Simulation summary

CaLu₂O₄ in Pnma, temperature: 300, mass of: Ca, mass: 137.3
functional: Boltzmann equation in r2SCAN, with Ca's mass set to 137.3
r2SCAN Boltzmann-transport lattice thermal conductivity κ_lat at 300 K, averaged over x, y and z, with the mass of one element artificially changed: 2.73 W/(m K)
phonon thermal conductivity κ_ph in the highest-κ direction at 300 K, from the Boltzmann equation with r2SCAN and a modified mass for one element: 4.37 W/(m K)
smallest principal component of the lattice thermal conductivity tensor at 300 K from the Boltzmann transport equation with r²SCAN and a modified mass for one element: 1.91 W/(m K)
κ_lat anisotropy ratio (max/min) at 300 K from the r2SCAN phonon BTE with mass substitution on a single element: 2.29
r2SCAN BTE isotope-pure κ_ph at T = 300 K, averaged over directions, with one element assigned a different mass: 2.74 W/(m K)
average frequency-normalised phonon broadening at 300 K from Boltzmann transport in r2SCAN with a modified mass for one element: 3.75 %